At the MACE-MPA-0 (machine-learned potential) level, ordered SrYAgSe$_{0.5}$S$_{0.5}$Te$_{2}$ (Amm2, no. 38) shows a Θ$_{D}$ (elastic) of 211.6 K.
At the DFT (PBEsol) level, the niobium tungsten boride NbWB$_{4}$ (R3m, no. 160) (superlattice with 1/1 periodicity) shows an average volume per atom of 9.4 Å3/atom.
According to PBEsol+U, zircon GdVO$_{4}$ has a largest local spin magnetic moment μ$_{spin}$ of 6.847 μB.
At the HISS level, intermetallic Pd$_{3}$Pt$_{3}$Cu$_{4}$ (P2/m, no. 10) (superlattice with 1/1 periodicity) shows an average volume per atom of 13.9 Å3/atom.
At the DFT (PBEsol) level, Zn4RhCoMn2 (P4/mmm, No. 123) ((2,2) superlattice) shows a magnetic moment of 1.04 μB/atom.
According to optB86b-vdW, the hafnium iridium palladium silicide Hf$_{2}$IrPdSi$_{2}$ (Pmc2$_{1}$, no. 26) (superlattice with 1/1 periodicity) (remark: doubtful: it includes the strain energy of another functional's geometry) has a formation energy of -1.00 eV atom⁻¹.
At the vdW-DF-cx level, intermetallic CoRhIn$_{4}$ (Pmmm, no. 47) (superlattice with 1/1 periodicity) shows a near-Fermi-level density of states (DOS, window half-width ≈ 0.4 eV) of 0.603 states/eV per atom.
At the mBJ level, the yttrium gold oxide YAuO$_{2}$ (P6$_{3}$/mmc, no. 194) shows a computed energy band gap of 3.33 eV.
At the rVV10 level, HfNbSeSTe$_{2}$ (P3m1, no. 156) (superlattice with 2/2 periodicity) shows a bulk modulus of 35 GPa.
According to GW (G0W0 from HSE06), Si$_{2}$Ge$_{2}$N$_{4}$SO (Cm, no. 8) (superlattice with 1/1 periodicity) has a computed energy band gap of 5.94 eV.
At the DFT (PBEsol) level, HgGeBi$_{2}$ (I-42d, no. 122) shows a formation energy of 0.20 eV atom⁻¹.
At the HISS level, LaCuHgAu (C2/m) (2 + 2 superlattice) shows an average volume per atom of 22.9 Å3/atom.
According to r2SCAN meta-GGA, AgSb (Pmma) has a formation energy of 0.10 eV atom⁻¹.
According to N12, the palladium platinum silicide PdPtSi (P4/nmm, no. 129) has an average volume per atom of 14.7 Å3/atom.
At the HSE06 hybrid DFT level, intermetallic U$_{2}$CuAuSn$_{2}$ (P-6m2, no. 187) (superlattice with 1/1 periodicity) (remark: doubtful: it includes the strain energy of another functional's geometry) shows a formation energy of -0.36 eV atom⁻¹.
At the SevenNet-0 (machine-learned potential) level, Ca$_{2}$Ni$_{3}$CuSiGe (P3m1, no. 156) (superlattice with 1/1 periodicity) shows a bulk modulus of 65 GPa.